* interfacial F in the Ru(0001)/β-Si3N4(0001) coincidence-lattice supercell, lowest-energy site, one solute atom per 1.58 nm², 25:3 surface unit cell match, twist angle 30°, Si3N4 strain 2.6% and 2.6%: r2SCAN (remark: an idealized interface, with no sites tried inside the Si3N4) shortest F-Si distance from the solute 1.60 Å, Bader charge of the F solute -0.92 e, Voronoi volume of the F solute 14.3 Å³